Calculated properties

Compound	Symmetry	Method	Result
monoclinic MnPb₄Sb₃O₁₃	Cm	hybrid DFT (HSE06)	computed smallest direct gap 1.88 eV; computed Eg^SOC 1.78 eV
Ag2PbF4	I41/amd	hybrid DFT (HSE06)	computed smallest direct gap 4.02 eV; computed Eg^SOC 3.81 eV; computed smallest direct gap including spin–orbit coupling (SOC) 3.89 eV